Calculated properties

| crystal | symmetry | system | method | remark | result |
|---|---|---|---|---|---|
| WMo2S4Te2 | Cm | +1% uniaxial strain along [010] | r2SCAN+D3(BJ) | - | lowest q = 0 optical phonon frequency ν$_{opt}$ (minus sign if imaginary) 90.43 cm^-1 |
| C4 Si1 Ta2 W1 | P3m1 | - | MACE-MPA-0 (machine-learned potential) | - | C$_{44}$ 45.44 GPa; Poisson's ratio (Voigt–Reuss–Hill average) 0.375; longitudinal sound velocity v$_l$ (polycrystalline) 5.150 km/s; polycrystalline transverse sound velocity 2.303 km/s; Debye characteristic temperature from elastic data 330.7 K |
| Co1 Mn3 Rh2 Ti6 | I4mm | - | r2SCAN meta-GGA | - | volume per atom 13 A^3/atom |
| CrCo2 | P63/mmc | - | r2SCAN meta-GGA | without LO-TO splitting | highest optical phonon frequency at Γ 340 cm^-1 |